DFT results

Co2Pt4Ni3 [C2/m], (001) surface, 12.8 Å film
functional: MACE-MPA-0 (machine-learned potential)
surface energy per unit area: 1.37 J/m^2

Hf3Co4Ge4 [Immm], neutral C interstitial, 33-atom cell
functional: HSE06
density of states within about 0.4 eV of the Fermi energy: 0.353 states/eV per atom

CaAu₂Si₂ [I4/mmm], neutral missing Au atom, 25-atom cell, from the pure elements
functional: r2SCAN
defect formation enthalpy ΔH_f: 0.90 eV

Y₂IrIn(110) surface [P4/mmm], 4.9 Å film
functional: PBEsol
density of states within about 0.2 eV of the Fermi energy: 0.623 states/eV per atom

Ti2WCu [P4/mmm], (110) surface, 8.9 Å film
functional: PBEsol
workfunction: 4.56 eV

Cu2InSeS2 [Cc]
functional: PBEsol
softest optical mode frequency at q = 0 (negative if unstable): 53.71 cm^-1

HfNi₂As₂(11-20) surface [P-3m1], 5.9 Å film
functional: HSE06
workfunction: 4.65 eV

BaSrZn₄AlSn₃ [I2₁2₁2₁]
functional: PBEsol
remark: doubtful
density of states within about 0.4 eV of the Fermi energy: 0.250 states/eV per atom

CdSn5Se6 [C2/m], neutral Se-on-Sn antisite (site 3 of 3), 36-atom cell, from the pure elements
functional: HSE06
defect formation enthalpy ΔH_f: 1.12 eV

Y₂CrMoCSi₂ [Cm]
functional: r2SCAN
ΔE_f: -0.63 eV atom⁻¹

Y₂CoPdC [P4/mmm], Zn incorporated on the Pd sublattice, 1 in 6
functional: MACE-MPA-0 (machine-learned potential)
substitution energy E_sub: 1.00 eV

V₅RhSi₂ [P-4m2]
functional: LAK
density of states within about 0.4 eV of the Fermi energy: 0.614 states/eV per atom

Sc₄RhPd₂Ga [R-3m], Al incorporated on the Ga sublattice, 1 in 4
functional: optPBE-vdW
remark: doubtful: it includes the strain energy of another functional's geometry
substitution energy E_sub: 0.34 eV

magnesium orthosilicate [Cmc2₁], Mn incorporated on the Si sublattice, 1 in 6
functional: HSEsol
computed widest DOS gap near the Fermi level E_F: 3.783 eV
computed HOMO-LUMO energy gap ΔE_HL: 3.783 eV
net magnetic moment of the simulation cell (spin only): 3 μB
largest local spin magnetic moment μ_spin: 2.662 μB
experimental value: undoped Mg2SiO4 (forsterite, Pnma): band gap = 8.8 eV (298 K, approximate value)

In8N5As3 [P3m1], Zn substituting for In (site 2 of 8), 1 in 24
functional: r2SCAN
a-axis length: 3.772 Å
c-axis lattice parameter: 25.35 Å
⟨d_NN⟩ (dopant site, 3-fold coordination): 2.154 Å
volume change per atom: -0.936 %

SnGeSSe [P2₁/m]
functional: MS2
computed minimum direct energy gap: 1.075 eV

CdSnZn₂Te₄ [I-4]
functional: PET-OMat-S (machine-learned potential)
cell volume per atom: 35.1 Å^3/atom

SmOF [R-3m], (0001) surface, 6.4 Å film
functional: HLE17
density of states within about 0.2 eV of the Fermi energy: 1.484 states/eV per atom
spin polarisation in the vicinity of the Fermi level: 100 %
largest local spin magnetic moment μ_spin: 5.192 μB

URe₃O₁₂ [Im-3m]
functional: GAM
density of states within about 0.4 eV of the Fermi energy: 0.430 states/eV per atom

IrIn₆Se₂S [P1]
functional: r2SCAN
K_0: 30 GPa

RhNbSe₂Te₂ [Pm], S incorporated on the Se sublattice (next to 2 Nb and 1 Rh), 1 in 8
functional: r2SCAN
remark: doubtful: it includes the strain energy of another functional's geometry
substitution energy E_sub: -0.31 eV

Sr₃Ca₄ [I4/mmm], neutral missing Sr atom (next to 6 Ca and 8 Sr), 35-atom cell, Ca-rich
functional: r2SCAN+rVV10
defect formation enthalpy ΔH_f: 1.07 eV

Ta₂NbCN₂(11-20) surface [P3m1], 5.9 Å film
functional: optB88-vdW
remark: doubtful: it includes the strain energy of another functional's geometry
surface energy per unit area: 3.22 J/m^2

Ca2Au2Zn [P4/mbm]
functional: PBEsol+D3
density of states within about 0.2 eV of the Fermi energy: 0.530 states/eV per atom

Pb₃Sn₂Se₄Te [Cm], In incorporated on the Pb sublattice (site 1 of 3), 1 in 9
functional: r2SCAN
remark: doubtful: the cells may differ in a second way, such as a distortion that only some of them made, so their differences needn't come from the stated change
a-axis length: 7.686 Å
cell length b: 4.361 Å
c-axis lattice parameter: 17.88 Å
⟨d_NN⟩ (dopant site, 6-fold coordination): 3.054 Å
volume change per atom: 0.299 %

Mn3CoSi [P213], (001) surface, 9.0 Å film
functional: PBEsol
remark: doubtful: the cells may be in different spin or electronic states, so their differences needn't come from the stated change
surface energy per unit area: 2.74 J/m^2

V₈N(100) surface [P4₂/mnm], 4.3 Å film
functional: r2SCAN
density of states within about 0.2 eV of the Fermi energy: 1.504 states/eV per atom

Hf₂BN [Cmcm], neutral missing Hf atom (5-fold site), 32-atom cell
functional: PBEsol
density of states within about 0.4 eV of the Fermi energy: 0.264 states/eV per atom

In₂MnZr₂S₆ [C2/m], Pb incorporated on the In sublattice, 1 in 6
functional: r2SCAN+rVV10
remark: not the ground state
net magnetic moment of the simulation cell (spin only): 14.02 μB
largest local spin magnetic moment μ_spin: 4.400 μB

YIn₇ [Fm-3m]
functional: HSE06
density of states within about 0.4 eV of the Fermi energy: 0.425 states/eV per atom

tungsten triselenide [Cmcm]
functional: GFN1-xTB (tight binding)
cell volume per atom: 22.6 Å^3/atom

TlSe-type KInS2 [I4/mcm], neutral H interstitial, 32-atom cell
functional: HSE06
computed widest DOS gap near the Fermi level E_F: 2.802 eV
computed HOMO-LUMO energy gap ΔE_HL: 0.000 eV